First-principles data

## vanadia (V2O5) in Pnma
the study of doping limits (r2SCAN+rVV10, against HSE06's band edges) results
n-type doping limit below the conduction-band bottom: -0.27 eV
p-type doping limit above the valence-band top: 1.92 eV

## La8PdTa6MoO32 in P1, element: H
r2SCANh results
mean binding energy of H in the voids: 1.21 eV
swelling on filling with H: 0.9 %
H atoms taken up per formula unit: 1
theoretical band gap once filled with H: 1.35 eV

## Y3IrO6 (yttrium iridium oxide) in R-3
r2SCAN+rVV10 results
density: 6.96 g/cm³
energy above competing phases: 79 meV/atom
cohesive energy: 6.87 eV/atom

## Fe4BeSbAs in P4/mbm
r²SCAN results
shear modulus: 63 GPa
Young's modulus: 158 GPa

## Sc20O19 (scandium oxide) in I4/m
r2SCAN+rVV10 results
formation energy: -3.1 eV/atom

## Ba6Mg19Al4 in R3m
r²SCAN results
shear modulus: 24 GPa
Young's modulus: 58 GPa

## intermetallic Co13Ni3 in Amm2
r²SCAN results
density: 9.20 g/cm³
energy above competing phases: 25 meV/atom
cohesive energy: 4.70 eV/atom
states at Fermi level: 0.73 per eV per atom

## HfCdB (hafnium cadmium boride) in R-3m
r²SCAN results
magnetic moment: 0.0 μB/atom

## KLiSc2Te4 (potassium lithium scandium telluride) in R-3m
HSE results
theoretical band gap: 1.4 eV

## Li31MnO8SeCl15 in Pm
r²SCAN results
density: 2.22 g/cm³
energy above competing phases: 26 meV/atom
cohesive energy: 3.70 eV/atom

## Pd6AsS in Pmc21
RPBE results
adsorption energy of H by RPBE: -0.17 eV

## Ta15C14 (tantalum carbide) in Immm
r²SCAN results
volume: 11 Å³/atom